DFT results

rev-vdW-DF2 run on α-cristobalite SiO2(101) with a single-silanol density of 4.9 nm⁻², band of the O-H stretch of weakly hydrogen-bonded OH bonded to Si (the lower in wavenumber of 2 such; one mode per cell) at the reacting site after the step O-MoOCl3* + H2O → O-MoOCl2(OH)* + HCl (earlier: MoOCl4 binds at O-H and loses Cl as HCl), in-plane cell area of 1.6 nm² (remark: not checked against measurements; the product may have lower forms) finished: out-of-plane IR intensity per cell = 140 km/mol